Formula, Symmetry, System, Functional, Remark, Result
GeSe2 in the amorphous state, -, "one HCl molecule, at one cell's lowest site, centred 3.39 Å from the nearest atom of the undisturbed glass, closest contact H to Se 2.34 Å", r2SCAN on r2SCAN+rVV10 geometries, not checked against measurements; a learned potential made the glass, "solution energy (from the free gas, negative if bound) -0.21 eV"
an O vacancy with added N near the interface of orthorhombic Hf0.5Zr0.5O2(100) on amorphous Al2O3, -, 0.7 Å into the amorphous Al2O3 from interface 1, HISS, one site in one model; a metastable level in HSE06; the passivant doesn't stay bonded at the defect; the same calculation in HSE06 missed its lab check, transition level above valence band of orthorhombic Hf0.5Zr0.5O2 (+4/+3) 2.08 eV
3-layer stack of α-In2Se3-type In2S3 (fourfold side up) in AcBbA BaCcB CbAaC stacking, -, "sites lettered from the bottom, anions in capitals", LDA, "not checked against measurements; rough, as the gap is nearly or fully closed; the LDA lacks long-range dispersion", interlayer binding energy (per interface) 11.16 meV/Å²
amorphous In-Ga-Zn-O (In:Ga:Zn = 2:1:3), -, "Zn atom (bonded to 4 O; 3.04 Å from the defect) at interstitial H (charge -1; as H on metal; nearest metals In at 1.8 Å, Zn at 2.4 Å, Zn at 2.5 Å, In at 2.8 Å and Zn at 3.0 Å)", r2SCAN, such values missed their lab check; a learned potential made the glass; usually not the lowest form at this charge, quadrupole coupling C_Q of ⁶⁷Zn -25.9 MHz; field-gradient asymmetry η 0.41
clean Ru(0001), -, "one impact of a neutral 35 eV Ar atom, incident along the normal, on a line that passes 0.77 Å from Ru at the top and 1.30 Å from Ru 2.0 Å below the top, slab at 0 K, at the moment of the greatest force on the projectile", r2SCAN+rVV10 on r2SCAN geometries, "not checked against measurements; one trajectory, not a mean", potential energy (relative to the slab at rest and the projectile far away) 20.69 eV
wurtzite AlN, P63mc, "N on Al's site, charge +3, Cs symmetry, local vibrational mode: the 2nd highest of 2", RPBE at r2SCAN's lattice, -, harmonic wavenumber 1007 cm-1
gaseous AcOtBu, -, name: tert-butyl acetate, G0W0@ωB97X-D3(BJ)//ωB97X-D3(BJ), -, "binding energy of occupied level 1 (counted from the highest, with levels of like energy grouped) 10.3 eV; binding energy of occupied level 2 (counted from the highest, with levels of like energy grouped) 11.0 eV; binding energy of occupied level 3 (counted from the highest, with levels of like energy grouped) 12.0 eV; binding energy of occupied level 4 (counted from the highest, with levels of like energy grouped) 12.5 eV; binding energy of occupied level 5 (counted from the highest, with levels of like energy grouped) 12.7 eV; binding energy of occupied level 6 (counted from the highest, with levels of like energy grouped) 13.4 eV"
"initially bare MgO(100), then modified (O replaced by 2 F: 5.7 per nm²)", -, "recoil ejection of MgF from the surface, kick along the outward normal to the group MgF as a whole with ligands that it shared with its neighbours, which has 1 Mg-O, 3 Mg-F and 2 F-Mg bonds to the surface and whose Mg lies 0.16 Å below the highest atom, 1.41 nm² cell at 0 K", HSE06 on r2SCAN geometries, not checked against measurements, frozen-atom removal energy (to take neutral MgF far away with every atom frozen) 10.10 eV
zinc-blende GaP, F-43m, "Ga on P's site, charge 0, spin 1, about C3v symmetry, nucleus: Ga with 4 P at 2.35 to 2.36 Å, 6.05 Å from the atom with the most spin, mean of 3 alike", DD-PBE0 on HSE06 geometries, the ground state is unsure, net spin on the atom (in its Voronoi cell) 0.010 electrons
gaseous P(NMe2)2, -, name: bis(dimethylamido)phosphorus, G0W0@ωB97X-D3(BJ)//ωB97X-D3(BJ), not checked against measurements, "binding energy of occupied level 7 (counted from the highest, with levels of like energy grouped) 11.1 eV; binding energy of occupied level 8 (counted from the highest, with levels of like energy grouped) 12.7 eV; binding energy of occupied level 9 (counted from the highest, with levels of like energy grouped) 13.2 eV; binding energy of occupied level 10 (counted from the highest, with levels of like energy grouped) 14.0 eV; binding energy of occupied level 11 (counted from the highest, with levels of like energy grouped) 14.3 eV; binding energy of occupied level 12 (counted from the highest, with levels of like energy grouped) 15.0 eV"
BiSbTe3, P2/m, "aluminum dopant on a bismuth site, an ordered alloy, with the pure elements as reservoirs", HSE06, an unsure finite-size correction; not checked against measurements, formation energy with Fermi level in mid gap -0.42 eV; most stable charge with Fermi level in mid gap 0.00 e; formation energy with Fermi level at valence band top (charge 0) -0.42 eV
amorphous In-Ga-Zn oxide (In:Ga:Zn = 1:1:2), -, "O atom (bonded to 2 In and 1 Zn at 1.93 to 2.07 Å), defect-free, quenched sample 7", LAK on r2SCAN geometries, such values missed their lab check; a learned potential made the glass, quadrupole coupling C_Q of ¹⁷O 3.33 MHz
"hydroxylated monoclinic HfO2(-111), with 2.3 terminal OH and 2.3 bridging OH per nm²", -, "band of the O-H stretch of hydrogen-bonded OH bonded to two Hf (2 modes per cell) at the reacting site before the step O-H* + MoOCl4 → O-MoOCl3* + HCl, 1.3 nm² cell", rev-vdW-DF2, "such values missed their lab check in r2SCAN+rVV10; other bonds also changed, which the equation doesn't show", harmonic wavenumber (intensity-weighted mean) 2947 cm-1
polar orthorhombic HfO2 with Ce substituting for 6.25% of the cations, -, "(001) film at +1% biaxial strain, one quasi-random Hf30Ce2O64 cell, uniform polarization reversal with oxygen crossing the cation planes, through Pbcm", r2SCAN+rVV10, -, volume per cation site (at the transition state) 33.06 Å³; calculated band gap (at the transition state) 2.24 eV
clean Ta(110), -, "Si atom (in F3Si; bonded to 3 F, and to Ta of the surface) of reacted SiF4 (split into F3Si (on Ta) and F (on Ta)), coverage 0.81 per nm²", PBEsol ΔSCF on r2SCAN+rVV10 geometries, "its lab check passed, but had no case like this; other products may be lower", "core-level Si 2p3/2 binding energy (from the Fermi level, calibrated to one measured line) 101.69 eV"
HBr adsorbed on Si/Ti-terminated C54-TiSi2(131) (axes a < b < c), -, -, RPBE//rev-vdW-DF2, "the same calculation in rev-vdW-DF2 missed its lab check; some starts fell apart, so it may be short-lived", adsorption energy (negative if bound) -0.25 eV